Calculated properties

At the WC level, orthorhombic TaTiPt10 (space group Pmmm, No. 47) shows a calculated Eg of 0.00 eV.
At the EAM (force field) level, Ag3CuAl4 (space group Pmmm) shows a polycrystalline shear modulus in the Voigt-Reuss-Hill approximation of 35.07 GPa, a Young's modulus E in the Hill approximation of 95.42 GPa, a VRH Poisson's ratio of 0.361, a longitudinal wave speed cL in a polycrystal of 5.037 km/s, a polycrystalline shear wave velocity of 2.352 km/s and a θD from elastic constants of 311.5 K.
At the r²SCAN level, tetragonal TaHf7 (space group I4/mmm, No. 139) (remark: doubtful: the cells may differ in a second way, such as a distortion that only some of them made, so their differences needn't come from the stated change) shows a N(E) within ~0.2 eV of EF of 1.506 states/eV per atom.
At the DFT-LDA level, Ba3RuO6 (space group C2/m) shows a N(E) within ~0.2 eV of EF of 0.623 states/eV per atom.
According to r²SCAN, Y3Zn2Ga (space group P-3m1) has a formation energy per atom of -0.51 eV atom⁻¹.
At the DFT-LDA level, cubic Ba3ScO (space group Pm-3m, No. 221) shows a formation energy per atom of -0.87 eV atom⁻¹.
According to DFT-LDA, tetragonal V3Ta5 (space group P4/mmm, No. 123) has a N(E) within ~0.2 eV of EF of 1.626 states/eV per atom.
At the r²SCAN level, orthorhombic PbGe2Si5 (space group Pmm2, No. 25) (+2.4% uniaxial strain along [001]) (remark: doubtful: the k-mesh, or the interpolation on it, may be too coarse) shows a minimum distance from Pb to its nearest neighbors of 2.621 Å.
According to r²SCAN, monoclinic MgCd3Zn2Te6 (space group Cm, No. 8) has a calculated minimum direct band gap of 1.425 eV.
According to HSE, tetragonal Na2InAlS4 (space group I-4, No. 82) (on the lattice of Na2InAlSe4) has a calculated minimum direct band gap of 3.386 eV.
According to PBEsol+SOC, UCu2P2 (space group P-3m1) (+2.25% biaxial strain in the (10-10) plane) has a magnetization M of 0.35 μB/atom.
According to GGA-PBEsol, orthorhombic Pt5Cu2Al7 (space group Cmmm, No. 65) has an average volume per atom of 13.9 Å^3/atom.